{"formula": "Ti on Si's site near the interface of SiO2 on the polar faces of 4H-SiC", "case": "1.3 Å into the 4H-SiC from interface 2, the C face, (000-1), of 4H-SiC against SiO2, at a site bonded to 4 C", "xc": "r2SCAN", "remark": "one site in one model; one charge is only metastable", "+1/0 trap level above the valence band edge of 4H-SiC [eV]": -0.10, "0/-1 trap level above the valence band edge of 4H-SiC [eV]": 2.73}